Computed values

[r2SCAN+rVV10] OH-terminated amorphous SiO2 (4.1 OH nm⁻²), reaction O-H* + Mo(MeCp)(CO)2(NO) → O-Mo(CO)2(NO)* + MeCpH (Mo(MeCp)(CO)2(NO) = dicarbonyl(methylcyclopentadienyl)(nitrosyl)molybdenum) at a full inhibitor layer of bis(dimethylamino)dimethylsilane (bound by SiMe2(NMe2)2 + H* → SiC4H12N* + C2H7N; 2.1 per nm²), less one molecule per cell,, in-plane cell area 1.45 nm² (remark: an unconfirmed saddle; one patch of a glass that a learned potential made; the reference layer relaxed to a lower form; the slab has a lower form): r‡(H–C) for the reacting atoms = 2.07 Å, r‡(Mo–O) for the reacting atoms = 2.54 Å, r‡(O–H) for the reacting atoms = 0.98 Å, smallest of 5 reacting Mo–C interatomic distances at the saddle point = 2.40 Å, longest of the 5 reacting Mo–C distances at the transition state = 3.30 Å